Computed values

VMo2TaS8 (space group P3m1) / HSE06+D3(BJ) (remark: doubtful) / density of states within about 0.4 eV of the Fermi energy: 0.156 states/eV per atom / spin polarization around the Fermi energy: 6.64 %
Cr2GeMnSe6 (space group No. 146), neutral Xe interstitial (Xe_i), calculated in a cell of 30 atoms / r2SCAN / density of states within about 0.4 eV of the Fermi energy: 0.315 states/eV per atom / spin polarization around the Fermi energy: 58.23 % / M_tot per cell: 29.33 μ_B / highest spin moment of any atom: 4.241 μ_B
Mo3Ta3W2 (space group No. 166), neutral B interstitial (B_i), calculated in a cell of 32 atoms / HISS / density of states within about 0.4 eV of the Fermi energy: 0.436 states/eV per atom
AuPd5Sr8 (space group No. 82), neutral Au-on-Pd antisite (Au_Pd) (site 2 of 2), calculated in a cell of 28 atoms / PBEsol / density of states within about 0.4 eV of the Fermi energy: 0.487 states/eV per atom
Al3Ga2N3P2 (space group No. 160), P-site S (S_P) (next to 1 Al and 3 Ga), 1-in-8 replacement / HSE06 / density of states within about 0.4 eV of the Fermi energy: 0.069 states/eV per atom
AgSc4Zn (space group No. 123) / r²SCAN+SOC / density of states within about 0.4 eV of the Fermi energy: 1.262 states/eV per atom
C3HfTi5 (space group No. 12), neutral vacant C site (Vac_C) (site 2 of 4), calculated in a cell of 36 atoms / r²SCAN+SOC / density of states within about 0.4 eV of the Fermi energy: 0.684 states/eV per atom
CrMoSc2 (space group No. 99) / PBEsol / density of states within about 0.4 eV of the Fermi energy: 1.017 states/eV per atom
CCrNZr (space group No. 160), neutral H interstitial (H_i), calculated in a cell of 28 atoms / r²SCAN+rVV10 (remark: not the ground state) / density of states within about 0.4 eV of the Fermi energy: 0.206 states/eV per atom / spin polarization around the Fermi energy: 36.99 % / M_tot per cell: 19.22 μ_B / highest spin moment of any atom: 2.537 μ_B
P2SbSe3Y6 (space group No. 2) / LDA / density of states within about 0.4 eV of the Fermi energy: 0.336 states/eV per atom
TiTa2V3C3 (space group P3m1), Fe substituting for V (site 1 of 3), 1 in 12 / HSEsol / density of states within about 0.4 eV of the Fermi energy: 0.322 states/eV per atom
La4Sn3 (space group I-43d), neutral C interstitial, 28-atom cell / r²SCAN+SOC (remark: doubtful: the average over energy may be far from the value at the Fermi level itself, and can even change the other way) / density of states within about 0.4 eV of the Fermi energy: 0.461 states/eV per atom
AlC2SbZr4 (space group No. 187) / LDA / density of states within about 0.4 eV of the Fermi energy: 0.424 states/eV per atom
YRh6Si4 (space group P-6m2), Pd substituting for Rh (4-fold site), 1 in 18 / optB88-vdW / density of states within about 0.4 eV of the Fermi energy: 0.368 states/eV per atom
Pt3Se8Ti (space group No. 164), neutral Se-on-Pt antisite (Se_Pt) (site 2 of 2), calculated in a cell of 36 atoms / GFN1-xTB (tight binding) / density of states within about 0.4 eV of the Fermi energy: 0.698 states/eV per atom
pentacopper silicide (space group No. 189), neutral vacant Cu site (Vac_Cu) (next to 10 Cu and 2 Si), calculated in a cell of 36 atoms / r²SCAN+D4 / density of states within about 0.4 eV of the Fermi energy: 0.316 states/eV per atom
As2BGa3N2 (space group No. 8), neutral vacant As site (Vac_As) (next to 2 B and 2 Ga), calculated in a cell of 32 atoms / PBEsol / density of states within about 0.4 eV of the Fermi energy: 0.142 states/eV per atom
Pd2Sn (space group Pnma) / r²SCAN+SOC / density of states within about 0.4 eV of the Fermi energy: 0.332 states/eV per atom
CuLa2NiSi4 (space group No. 5), Si-site Al (Al_Si) (site 4 of 4), 1-in-16 replacement / PBEsol / density of states within about 0.4 eV of the Fermi energy: 0.343 states/eV per atom
Sc5Si2Te (space group No. 69), neutral Te-on-Sc antisite (Te_Sc) (9-fold site), calculated in a cell of 32 atoms / HSE06 / density of states within about 0.4 eV of the Fermi energy: 0.773 states/eV per atom
ordered SnS1.25Te0.75 (space group No. 156), S-site Sb (Sb_S) (site 4 of 5), 1-in-15 replacement / revTPSS / density of states within about 0.4 eV of the Fermi energy: 0.361 states/eV per atom
W4IrCuAl10 (space group P4/mmm), neutral Ir-on-W antisite (site 1 of 3), 32-atom cell / r2SCAN / density of states within about 0.4 eV of the Fermi energy: 0.391 states/eV per atom
MoS4V, S-site I (I_S) (next to 2 Mo and 1 V) in a sheet, 1-in-24 replacement / r²SCAN+SOC / density of states within about 0.4 eV of the Fermi energy: 0.428 states/eV per atom
GaLaRh (space group No. 129), Ga-site Zn (Zn_Ga), 1-in-8 replacement / PBEsol / density of states within about 0.4 eV of the Fermi energy: 0.718 states/eV per atom